Calculated properties

RuCl(CO)* → Ru(CO)* + Cl* on Ru(0001) / harmonic transition-state theory on optB88-vdW//rev-vdW-DF2 (remark: the same calculation in rev-vdW-DF2 missed its lab check on barriers) / log10 of the rate constant of the forward reaction in s⁻¹ at 200 °C: 8.5 / log10 of the rate constant of the forward reaction in s⁻¹ at 300 °C: 9.2 / log10 of the rate constant of the forward reaction in s⁻¹ at 400 °C: 9.7 / log10(k_rev/s⁻¹) at 300 °C, per site at unit coverages: 10.9
the reaction CH3CCH* → CH2CCH* + H* on Mo(111) / harmonic transition-state theory on RPBE//rev-vdW-DF2 / log10 of the rate constant of the forward reaction in s⁻¹ at 200 °C: 8.3 / log10 of the rate constant of the forward reaction in s⁻¹ at 300 °C: 9.0 / log10 of the rate constant of the forward reaction in s⁻¹ at 400 °C: 9.6 / log10(k_rev/s⁻¹) at 300 °C, per site at unit coverages: 4.9 / log10 of the probability of reaction per surface impingement from the gas at 300 °C: 0.0
cleavage of hydrogen from surface-bound CH3CCH, with CH2CCH and H both staying adsorbed, on RuAl(100) terminated by aluminum / harmonic transition-state theory on optB88-vdW//rev-vdW-DF2 (remark: the same calculation in rev-vdW-DF2 missed its lab check on barriers; the program warned about an electronic state) / log10 of the rate constant of the forward reaction in s⁻¹ at 200 °C: -1.8 / log10 of the rate constant of the forward reaction in s⁻¹ at 300 °C: 0.7 / log10 of the rate constant of the forward reaction in s⁻¹ at 400 °C: 2.5
the reaction Ir(EtCp)(CO)2* → Ir(CO)2* + (EtCp)* on Ir(111) / harmonic transition-state theory on optB88-vdW//rev-vdW-DF2 (remark: the same calculation in rev-vdW-DF2 missed its lab check on barriers) / log10 of the rate constant of the forward reaction in s⁻¹ at 200 °C: 8.7 / log10 of the rate constant of the forward reaction in s⁻¹ at 300 °C: 9.5 / log10 of the rate constant of the forward reaction in s⁻¹ at 400 °C: 10.0 / log10(k_rev/s⁻¹) at 300 °C, per site at unit coverages: 6.9 / log10 of the probability of reaction per surface impingement from the gas at 300 °C: 0.0
the reaction acac* + O* → CH3C(O)CHC(CH2)O* + OH* on Rh(111), acac: acetylacetonate / harmonic transition-state theory on optB88-vdW//rev-vdW-DF2 (remark: the same calculation in rev-vdW-DF2 missed its lab check on barriers) / log10 of the forward reaction rate per site in s⁻¹ at unit coverages and 200 °C: 2.5 / log10 of the forward reaction rate per site in s⁻¹ at unit coverages and 300 °C: 4.4 / log10 of the forward reaction rate per site in s⁻¹ at unit coverages and 400 °C: 5.8 / log10(k_rev/s⁻¹) at 300 °C, per site at unit coverages: 3.7
surface decomposition of CH3* to CH2* + H* on the Si termination of TiSi2(111) in the C54 phase / harmonic transition-state theory on rev-vdW-DF2 (remark: this method missed its lab check on barriers) / log10 of the rate constant of the forward reaction in s⁻¹ at 200 °C: 4.6 / log10 of the rate constant of the forward reaction in s⁻¹ at 300 °C: 6.0 / log10 of the rate constant of the forward reaction in s⁻¹ at 400 °C: 7.0 / log10(k_rev/s⁻¹) at 300 °C, per site at unit coverages: 8.6
acac_ad + CH3CH2OH_ad → Hacac_ad + CH3CH2O_ad on the (111) surface of Ni, Hacac: acetylacetone (enol), acac: acetylacetonate / harmonic transition-state theory on rev-vdW-DF2 (remark: this method missed its lab check on barriers; a lower minimum lies just before the saddle) / log10 of the forward reaction rate per site in s⁻¹ at unit coverages and 200 °C: 12.2 / log10 of the forward reaction rate per site in s⁻¹ at unit coverages and 300 °C: 12.1 / log10 of the forward reaction rate per site in s⁻¹ at unit coverages and 400 °C: 12.1